Simulation summary

Calculations on the reaction O2* → 2 O* on Mo/Si-terminated tetragonal MoSi2(110) with rev-vdW-DF2 (remark: it probably has a faster way to split; the saddle is mainly another motion than the bond's breaking) yield a breaking O–O bond length in the transition state of 1.50 Å, a TS imaginary mode frequency with a frozen slab (absolute value) of 135 cm⁻¹, a Bader charge on the adsorbate in the transition state (net) of -1.35 e and a ZPE correction to the forward barrier of -0.02 eV. Calculations on O2(ads) → 2 O(ads) on W(110) with rev-vdW-DF2 (remark: it probably has a faster way to split; the saddle is mainly another motion than the bond's breaking) yield a breaking O–O bond length in the transition state of 1.30 Å, a TS imaginary mode frequency with a frozen slab (absolute value) of 118 cm⁻¹, a Bader charge on the adsorbate in the transition state (net) of -0.75 e and a ZPE correction to the forward barrier of -0.02 eV. With rev-vdW-DF2, we obtain for O2(ads) → 2 O(ads) on Ru(10-15) (remark: it probably has a faster way to split) a breaking O–O bond length in the transition state of 1.51 Å, a TS imaginary mode frequency with a frozen slab (absolute value) of 331 cm⁻¹, a Bader charge on the adsorbate in the transition state (net) of -0.84 e and a ZPE correction to the forward barrier of -0.02 eV. Calculations on the reaction O3* → O2* + O* on Rh(111) precovered with 6.0 Cl per nm² (1.01 nm² cell) with rev-vdW-DF2 (remark: the saddle has no imaginary mode on a rigid slab; the saddle is mainly another motion than the bond's breaking) yield a breaking O–O bond length in the transition state of 1.49 Å, a Bader charge on the adsorbate in the transition state (net) of -0.77 e and a ZPE correction to the forward barrier of -0.01 eV. Calculations on the elementary step O2* → 2 O* on CoSi2(110) with mixed Co/Si termination with rev-vdW-DF2 (remark: it probably has a faster way to split) yield a breaking O–O bond length in the transition state of 1.62 Å, a TS imaginary mode frequency with a frozen slab (absolute value) of 328 cm⁻¹, a Bader charge on the adsorbate in the transition state (net) of -1.75 e and a ZPE correction to the forward barrier of -0.03 eV.